GGA-PBEsol gives VFeInBr6 [P312, no. 149] (remark: not the ground state) a vt (polycrystal) of 1.381 km s⁻¹ and a Debye temperature from elastic constants of 149.8 K.

r²SCAN predicts that AlPd2Ta [P4/mmm, no. 123] ((001)-plane biaxial strain: +2%) has a relative change in the (001) interplanar spacing of -2.603 %.

BEEF-vdW gives PbB2S3F2 [P31m, no. 157] an electron band mass of 1.15 m_e.

HSE06+BSE gives wakefieldite (yttrium orthovanadate) (shear strain of +3% between the [001] and [100] directions) a binding energy of the lowest zero-momentum exciton of 1.059 eV, a lowest dipole-allowed exciton energy of 4.064 eV and a RI at 589 nm (incl. excitons) of 2.101. Experiment gives unstrained YVO4 (tetragonal, I41/amd) a refractive index of 2.1 (single crystal, average index).

SCAN+rVV10 gives V3S2 [I4/mmm, no. 139] a volume per atom of 15 A^3/atom.

r²SCAN predicts that Hg2Mg4Se2TeS3 [C2, no. 5] has an electron band mass of 0.19 m_e.

HSEsol gives ordered In0.2Al0.8P [R3m, no. 160] (constrained to the InGa4P5 lattice) a calculated minimum direct band gap of 2.848 eV.

r²SCAN predicts that AlGaIn2P4 [P-4m2, no. 115] has a volume per atom of 23 A^3/atom.

r²SCAN+D3(BJ) gives Ge3Ga3Sb3SeS2 [P31m, no. 157] an electron band mass of 0.24 m_e.

HSE06 gives PdPt5 [Cmmm, no. 65] a lowest zone-center optical phonon frequency (negative if imaginary) of 103.0 1/cm.

HSE06 predicts that Ni4Pt2PdCoGe2Si2 [I4mm, no. 107] has an aggregate compressional wave velocity VP of 5.317 km s⁻¹, a vt (polycrystal) of 2.597 km s⁻¹ and a Debye temperature from elastic constants of 373.8 K.

rVV10 predicts that LuGaTe3 [Cmc21] (remark: without LO-TO splitting) has a highest optical phonon frequency at Γ of 206 1/cm.

r²SCAN predicts that ZnCdMg2Te4 [P-4m2, no. 115] ((110)-plane biaxial strain: +1%) has a strain energy of 0.893 meV atom⁻¹ and a ⟨σ∥⟩ (tension positive) of 0.431 GPa.

GGA-PBEsol predicts that La3NOSeS [Cm, no. 8] has a reciprocal of the direction-averaged inverse hole effective mass of 1.453 m_e, a maximum phonon frequency at Γ (simulation cell) of 531.6 1/cm and an alloy formation enthalpy from the C2/m parent compounds La3NOS2 and La3NOSe2 of 5.667 meV atom⁻¹.

GFN1-xTB (tight binding) predicts that ordered W0.25Mo0.75Se2 [P-6m2, no. 187] (uniaxially strained by +1.5% along [11-20]) (remark: doubtful: it relaxed to a cell whose proportions differ from the given one's by over 8%) has a volume per atom of 20 A^3/atom.

PBEsol+DMFT gives Mo3HfCN3 [Amm2, no. 38] a calculated band gap of 0.0 eV.

WC gives CuPt [Pm-3m, no. 221] a calculated band gap of 0.0 eV.

optB88-vdW predicts that L10 VIr [P4/mmm] (+5.4% shear strain between [110] and [001]) has a lowest zone-center optical phonon frequency (negative if imaginary) of 142.7 1/cm.

rVV10 predicts that Se4O9 [R-3, no. 148] has an electron band mass of 2.28 m_e.

r²SCAN predicts that Cu2PtIr [P4mm, no. 99] has a density of 16.19 g/cm³, a mean nearest-neighbor separation of 2.566 Å, a lattice constant a of 2.714 Å, a unit cell dimension c of 7.162 Å and an average distance from the Pt site to its 12 nearest neighbors of 2.702 Å.

mBEEF predicts that Ba2ZnIn [P4/mmm] has a calculated band gap of 0.0 eV.

r²SCAN gives MnCuF6 [R-3] (remark: not the ground state) a density of 4.202 g/cm³, a mean nearest-neighbor separation of 1.836 Å, a lattice constant a of 4.915 Å, a unit cell dimension c of 13.17 Å and an average distance from the Cu site to its 6 nearest neighbors of 1.980 Å.

MGGAC predicts that PdP2 (palladium diphosphide) [C2/c, no. 15] (-2.4% [001] uniaxial strain, lateral dimensions fixed) has a calculated band gap of 0.8 eV. Experimentally, unstrained PdP2 (C2/c) has a band gap of 0.65 eV.

optB88-vdW predicts that WScB2 [Amm2, no. 38] (remark: doubtful: it includes the strain energy of another functional's geometry) has a formation energy from the elements of -0.6 eV/atom.